Simulation summary

r2SCAN predicts that a (101̄0) slab of Hf₂ZrMo₃N₆ (#189) (thickness t = 13.2 Å) has an average nearest-neighbor distance ⟨d_NN⟩ of 2.140 Å, a separation of the film's two opposite outermost atomic planes of 11.98 Å and a minimum nearest-neighbour distance of 2.001 Å.
HSE06 gives a (010) slab of Ga₅NPAs₃ (#8) (thickness t = 3.8 Å) an average nearest-neighbor distance ⟨d_NN⟩ of 2.159 Å, a separation of the film's two opposite outermost atomic planes of 3.082 Å and a minimum nearest-neighbour distance of 1.849 Å.
r2SCAN gives a (110) slab of HfMoN (#129) (thickness t = 9.0 Å) an average nearest-neighbor distance ⟨d_NN⟩ of 2.185 Å, a separation of the film's two opposite outermost atomic planes of 6.828 Å and a minimum nearest-neighbour distance of 2.122 Å.
HSE06 predicts that a (010) slab of Zr₂N₂O (#12) (thickness t = 4.3 Å) has an average nearest-neighbor distance ⟨d_NN⟩ of 2.001 Å, a separation of the film's two opposite outermost atomic planes of 2.484 Å and a minimum nearest-neighbour distance of 1.930 Å.
HSE06 gives a (010) slab of RbBeCl₃ (#36) (thickness t = 20.6 Å) an average nearest-neighbor distance ⟨d_NN⟩ of 2.278 Å, a separation of the film's two opposite outermost atomic planes of 18.29 Å and a minimum nearest-neighbour distance of 1.965 Å.
HSE06+D3 predicts that a 2D slab of AsS₂ (#5) (2-layer slab) has an average nearest-neighbor distance ⟨d_NN⟩ of 2.173 Å, a thickness d from the bottommost to the topmost atom of 7.796 Å and an average interlayer spacing of 5.084 Å.
PBEsol predicts that a (110) slab of Mn₄FePtNi₄ (#83) (thickness t = 9.4 Å) has an average nearest-neighbor distance ⟨d_NN⟩ of 2.440 Å, a separation of the film's two opposite outermost atomic planes of 8.405 Å and a minimum nearest-neighbour distance of 2.321 Å.
r2SCAN gives a (101) slab of Nb₂VSi₂ (#127) (thickness t = 12.4 Å) an average nearest-neighbor distance ⟨d_NN⟩ of 2.471 Å, a separation of the film's two opposite outermost atomic planes of 11.75 Å and a minimum nearest-neighbour distance of 2.367 Å.
r2SCAN predicts that a (110) slab of Zr₄RuRh (#123) (thickness t = 4.6 Å) has an average nearest-neighbor distance ⟨d_NN⟩ of 2.601 Å, a separation of the film's two opposite outermost atomic planes of 2.260 Å and a minimum nearest-neighbour distance of 2.584 Å.
r2SCAN predicts that a (112̄0) slab of TiPdGe (#186) (thickness t = 4.2 Å) has an average nearest-neighbor distance ⟨d_NN⟩ of 2.573 Å, a separation of the film's two opposite outermost atomic planes of 2.493 Å and a minimum nearest-neighbour distance of 2.540 Å.
r2SCAN predicts that a (110) slab of RuIr (#141) (thickness t = 6.7 Å) has an average nearest-neighbor distance ⟨d_NN⟩ of 2.584 Å, a separation of the film's two opposite outermost atomic planes of 5.152 Å and a minimum nearest-neighbour distance of 2.565 Å.
HSE06 gives the (100) surface of Rb2NbO3F (I4mm) (8.0 Å film) an average nearest-neighbor distance ⟨d_NN⟩ of 2.197 Å, a separation of the film's two opposite outermost atomic planes of 6.503 Å and a minimum nearest-neighbour distance of 1.774 Å.